Simulation summary

According to r²SCAN, a (001) slab of kesterite-type Cu₂ZnSnSe₄ (half a plane of CuZn termination above 2 Se) has a mean specific surface energy of 0.71 J m-2 and an average tensile surface stress (τ11 + τ22)/2 of -0.2 N/m.
According to DD-RSH-CAM, a missing Se atom in SrAgScSe₃ (space group Pnma) (direct coordinates 0.12 0.25 0.87, Wyckoff symbol 4c) (remark: further charges may be stable) has a (0/2+) defect level above the top of the valence band of 0.57 eV and a (0/2+) defect level below the bottom of the conduction band of 1.48 eV.
At the r2SCAN with HSE06 band edges level, a K interstitial in KAgO (space group I4/mmm) shows a number of singly occupied orbitals in the +1 charge state of 0.00 and a number of singly occupied orbitals in the 0 charge state of 1.
At the r2SCAN+rVV10 level, the (100) surface of C7H9BrCuN (space group C2/c) (ending in Cu over H, from the bulk band edges) shows an ionization potential of 4.3 eV.
According to r²SCAN, a (110) slab of NdFe₄Al₈ (space group I4/mmm) (half a plane of NdFe₂ termination above 2 Al) (remark: 4f moments left out) has a magnetization integrated within the sphere around each topmost Fe atom of 2.77 μB.
According to r2SCAN+rVV10, a (001) slab of Ba₂VS₄ (space group P2₁/m) (Ba termination above S) has a work function φ of 2.8 eV.
At the r2SCAN+rVV10 level, an electron trapped by its own lattice distortion in Sr₄Se₃S (space group R-3m) (remark: no self-trapped carrier was found) shows a trapping energy E_trap of 0.00 eV.
At the RPA+ on HSE06's orbitals level, diffusion of La-site Al via La vacancies in La₂O₃ (hexagonal, q=-3) (remark: The lowest form's or the saddle's largest moves, in the smaller cell and then in HSE06, add up to over 0.8 Å, so HSE06's value is less sure; In earlier runs, with structures that HSE06 relaxed itself, its barrier was 1.51 eV, so r2SCAN's may not suit this or the later methods; this method missed its lab check) shows a (0 0 1) in-plane migration barrier of 1.61 eV.